Calculations on an isolated neutral Ca–Y atom pair (spin-polarized (unrestricted), lowest state found) with scalar-relativistic r2SCAN yield an excess of α over β electrons at an interatomic distance of 1.2 Å of 3, an excess of α over β electrons at an interatomic distance of 1.3 Å of 3, an excess of α over β electrons at an interatomic distance of 1.4 Å of 3, an excess of α over β electrons at an interatomic distance of 1.5 Å of 3, an excess of α over β electrons at an interatomic distance of 1.6 Å of 3 and an excess of α over β electrons at an interatomic distance of 1.8 Å of 3.

Calculations on an isolated neutral Ti–Os atom pair (lowest-energy state found, with respect to the isolated atoms) with scalar-relativistic LDA (remark: not checked against measurements; lacks spin-orbit coupling, which matters here) yield a pair potential V(r) at r = 1 Å of 122.0 eV, a pair potential V(r) at r = 1.1 Å of 69.03 eV, a pair potential V(r) at r = 1.2 Å of 36.75 eV, a pair potential V(r) at r = 1.3 Å of 17.01 eV, a pair potential V(r) at r = 1.4 Å of 5.156 eV and a pair potential V(r) at r = 1.5 Å of -1.726 eV.

Calculations on a nearest-neighbor H_{i}–Ge_{Si} pair in beta-trisilicon tetranitride (C1-symmetric defect with net charge +1) with HSE06 at r2SCAN's lattice yield a d(H–N) at the defect of 1.069 angstrom and a d(H···N) from the defect H to the closest acceptor it faces of 1.627 angstrom.

Calculations on the gas-phase dissociation AlMe2 → AlMe + CH3 with CCSD(T)//ωB97X-D3(BJ) (remark: not checked against measurements) yield a bond dissociation energy at 0 K of 1.81 eV.

Calculations on an O atom (of a hydroxyl; neighbours Zn at 2.00 Å (which has 5 O), Zn at 2.07 Å (4 O), In at 2.16 Å (6 O); H at 0.994 Å; 0.99 Å from the defect) at interstitial H (charge +1; as a hydroxyl; nearest metals Zn at 2.3 Å, Zn at 2.4 Å, Zn at 2.5 Å, In at 2.5 Å and In at 2.7 Å) in a-InGaZnO4 with LAK with a full core hole on r2SCAN geometries (remark: such values missed their lab check; a learned potential made the glass) yield a change in oxygen K-edge X-ray absorption onset energy from that of the same atom without the defect of 2.33 eV and an O K-edge XAS spectral centroid relative to that of the same atom in the absence of the defect of 1.17 eV.

With PBEsol ΔSCF on r2SCAN+rVV10 geometries, we obtain for a C atom (bonded to H and 2 C, and to 2 Ru of the surface; one of 2 alike) of intact adsorbed RuCp2 on clean Ru(0001) (surface concentration Γ = 0.99 nm⁻²) (remark: not checked against measurements; partly dissociated, with a bond stretched by over 18%; at best metastable, as a reacted form is lower) a vacuum-referenced C 1s binding-energy shift (work function of the adsorbate-free surface added) vs. C bonded to H, 2 C and Ru in gas-phase bis(cyclopentadienyl)ruthenium of -0.31 eV.

Calculations on the gas-phase dissociative ionization e⁻ + Mo(MeCp)(CO) → Mo(CO)⁺ + MeCp + 2 e⁻ with r2SCAN-D4//ωB97X-D3(BJ) (remark: not checked against measurements; a ground state's spin is unsure) yield a thermochemical reaction threshold ΔE(0 K) of 10.42 eV.

With transition-state theory on rev-vdW-DF2//r2SCAN+rVV10, we obtain for the reaction [C4H9S]* + MoO2Br2 → Br* + [C4H9S]MoO2Br at a full inhibitor layer of butanethiol (bound by BuSH → C4H9S* + ½ H2; 5.6 per nm²) on clean TiN(100) (supercell area 1.78 nm², p_gas = 10 Pa) (remark: not checked against measurements; from a constrained structure, not a true saddle; other bonds change too; the reference layer relaxed to a lower form; the top may be a constrained point on the way into the layer; with estimated vibrations) a log10 of the site-normalized net reaction rate in s⁻¹ at 250 °C, with competing channels neglected of -18.4, a log10 of the site-normalized net reaction rate in s⁻¹ at 400 °C, with competing channels neglected of -14.4 and a log10 of the site-normalized net reaction rate in s⁻¹ at 550 °C, with competing channels neglected of -11.9.